Calculations on Ca2ScSbO6 [P2_1/c] with DFT (r2SCAN) yield a shear modulus of 95 GPa and a Young's modulus of 239 GPa.

With r²SCAN+rVV10, we obtain for Hg2CdTeSe2 [Imm2] a shear modulus of 13 GPa and a Young's modulus of 36 GPa.

With DFT (r2SCAN), we obtain for NaNbS2 [P63/mmc] a shear modulus of 55 GPa and a Young's modulus of 134 GPa.

Calculations on Zr4Sb3 [I-43d] with r²SCAN+rVV10 yield a shear modulus of 61 GPa and a Young's modulus of 156 GPa.

Calculations on ZrPt8 [I4/mmm] with DFT (r2SCAN) yield a shear modulus of 84 GPa and a Young's modulus of 228 GPa.

With r²SCAN+U, we obtain for Mn2V3O8 [Pca2_1] a shear modulus of 47 GPa and a Young's modulus of 128 GPa.

With r²SCAN+U, we obtain for ZnMnGe2O6 [C2/c] a shear modulus of 39 GPa and a Young's modulus of 102 GPa.

With DFT (r2SCAN), we obtain for pyrochlore terbium titanate a shear modulus of 111 GPa and a Young's modulus of 283 GPa.

With DFT (r2SCAN), we obtain for Mg2VN3 [Cc] a shear modulus of 109 GPa and a Young's modulus of 261 GPa.

Calculations on BaSn2O3 [C2/c] with DFT (r2SCAN) yield a shear modulus of 18 GPa and a Young's modulus of 48 GPa.

Calculations on Ca6VO8 [Fm-3m] with DFT (r2SCAN) yield a shear modulus of 77 GPa and a Young's modulus of 189 GPa.

Calculations on Hf3Al2N [P4_132] with DFT (r2SCAN) yield a shear modulus of 98 GPa and a Young's modulus of 244 GPa.